DFT results

Crystal & Symmetry & Case & Theory & Result \\
\hline
tetragonal Mg30Ba5P7 & P4/mmm, no. 123 & wavelength: 532, thickness: 10 & PBEsol, from the optical spectrum & free-carrier plasma energy 3.86 eV \\
Zr3Nb2Al3B & P63/mcm & - & a learned potential, Reuss's bound at 300 K, on a structure that the potential relaxed and DFT didn't & MLFF Reuss bound on the bulk modulus at T = 300 K 132.2 GPa \\
monoclinic PtCo2CaO6 & C2/m, no. 12 & - & r2SCAN meta-GGA & volume per atom 11.8 Å^3/atom \\
tetragonal InNaTe2 & I-42d, no. 122 & - & r2SCAN meta-GGA & theoretical VBM–CBM gap 1.78 eV \\
hexagonal Ni6NbZr & P-6m2, no. 187 & - & r2SCAN meta-GGA & volume per atom 12.4 Å^3/atom \\
trigonal Na2KH3 & P-3m1, no. 164 & - & rev-vdW-DF2 & net spin moment 0.00 μB/atom \\
rhombohedral lanthanum gallium oxide & - & temperature: 300 & PET-MAD, anharmonic (SCPH), static frequency at 300 K, on a structure that the potential relaxed and DFT didn't & lowest static optical phonon frequency at Γ (SCPH, ML potential, 300 K) 36 cm⁻¹ \\
Tl2AgCuS2 & P21/c & - & r2SCAN, of the electrons alone, at long wavelengths & real part of the refractive index 3.044; optical anisotropy Δn 0.082 \\